DFT results

[r2SCAN] Pt9Al [No. 2], (122) face: specific surface energy = 1.63 J/m^2
[PBEsol] ZrIr [Pnma]: modulus of rigidity = 58 GPa, elastic modulus (E) = 157 GPa
[r2SCAN] Ta3Ga2Si4 [No. 70], (110) face: work function Φ = 4.32 eV
[r2SCAN+U] NiMn2O4 [No. 91]: formation energy per atom = -1.81 eV per atom